Computed values

Rh2PdSi2 in P4/mbm by r²SCAN -> volume-normalized absorption cross section of a small nanosphere in water (400–700 nm) 19 μm²/μm³, volume-normalized absorption cross section of a small nanosphere in water (700–1350 nm) 6.9 μm²/μm³